First-principles data

* Fe2NiIr5 (I4/mmm, no. 139), Ir-193 Mossbauer data: r2SCAN average isomer shift relative to Ir metal 0.54 mm/s
* BaPt3Al2 (P6/mmm, no. 191): r2SCAN density of states at the Fermi level with spin-orbit coupling 0.34 per eV per atom
* Ba8Sr2In (P-1): r2SCAN total magnetic moment per atom 0.0 μB/atom
* Fe2ScOsO8 (Cmmm, no. 65): r2SCAN+U number of electrons in occupied 2p states per O atom 4.9, oxygen 2p band centre (filled states only, valence band top at zero) -3.38 eV
* LaHfCu10 (Pmmm, no. 47): r2SCAN real part ε1 of the complex permittivity for 633 nm light -5.7, imaginary relative permittivity (2nk) at 633 nm 12
* Bi2BrF5 (Immm): r2SCAN shifted to the HSE06 gap+SOC refractive index in the long-wavelength limit 2.09, electronic dielectric constant 4.36, n(589 nm) 2.19, long-wavelength birefringence 0.340, 589 nm birefringence 0.437, Abbe coefficient 15
* Rh2ZrGa (Fm-3m, no. 225): r2SCAN D(EF) 0.79 per eV per atom
* Mg7Zr (P-6m2, no. 187): r2SCAN total magnetic moment per atom 0.1 μB/atom
* ScZrRuIn (P4mm): r2SCAN calculated energy gap 0.0 eV
* Ni5Rh6Pt (Cmmm, no. 65): r2SCAN product of resistivity and electron mean free path along the least favourable axis 6.72 ×10⁻¹⁶ Ω m², current spin polarization 1 %
* V2MoRh (Cmcm, no. 63): r2SCAN C11 382 GPa, C12 149 GPa, C13 155 GPa, C22 359 GPa, C23 172 GPa, C33 359 GPa
* NiPt2Cu5 (Pbam, no. 55): r2SCAN closest Ni–Pt contact distance 2.58 Å, nearest-neighbour spacing d(Cu–Cu) 2.59 Å, closest Ni–Cu contact distance 2.59 Å
* β-niobium monohydride: r2SCAN number of electrons in occupied 4d states per Nb atom 4.3, niobium 4d band centre (filled states only, Fermi level at zero) -2.68 eV, number of electrons in occupied 1s states per H atom 1.0, hydrogen 1s band centre (filled states only, Fermi level at zero) -7.18 eV
* HfZn2Ge (P4/mmm, no. 123): r2SCAN avg. Bader vol. (Hf) 14.4 Å^3, avg. Bader vol. (Zn) 15.1 Å^3, avg. Bader vol. (Ge) 19.7 Å^3
* Ti8TaNb6 (R-3): r2SCAN G 19.6 GPa, modulus of elasticity 55.9 GPa, Poisson ratio 0.43, theoretical density 6.96 g cm⁻³, bulk modulus of elasticity 127 GPa, AU 0.36
* AcIn2PuTe4 (P2/m, no. 10): r2SCAN+rVV10 splitting between the top valence band and the next same-spin band 0.35 eV